DFT results

Pd9 Pt2 Sb1 (P4/mmm) by DFT (r2SCAN) → states at the Fermi level 0.99 per eV per atom
ZnIn2Se2S2 (C2) by r2SCAN+rVV10 → nearest neighbours (Zn–S) 2.34 Å, nearest neighbours (Zn–Se) 2.46 Å, nearest neighbours (In–S) 2.49 Å
RuSbP (Pmn21) by hybrid DFT (HSE06) → calculated least direct gap 1.31 eV, calculated band gap with spin-orbit coupling 0.61 eV, calculated least direct gap with spin-orbit coupling 1.28 eV
Al1 In1 Se3 (P61) by r2SCAN+rVV10 shifted to the HSE06 gap → refractive index at 589 nm (across c) 2.72, refractive index at 589 nm (along c) 2.69
Au6 Ge1 Sn2 (C2/m) by DFT (r2SCAN) → resistivity times mean free path along worst axis 16.6 ×10⁻¹⁶ Ω m²
Hf1 Pt2 Si1 (Cmcm) by DFT (r2SCAN) → states at Fermi level with spin-orbit coupling 0.33 per eV per atom, cohesive energy with spin-orbit coupling 6.32 eV/atom
Co3 Ir1 Se8 (C2/m) by hybrid DFT (HSE06) → calculated band gap 0.00 eV
Fe1 Ga3 Rh4 (P4/mmm) by DFT (r2SCAN) → electrons per atom (filled shells, Fe 3d) 6.4, band centre from the Fermi level (filled shells, Fe 3d) -4.08 eV, electrons per atom (filled shells, Rh 4d) 8.4, band centre from the Fermi level (filled shells, Rh 4d) -3.20 eV, electrons per atom (filled shells, Ga 4s) 1.0, band centre from the Fermi level (filled shells, Ga 4s) -8.14 eV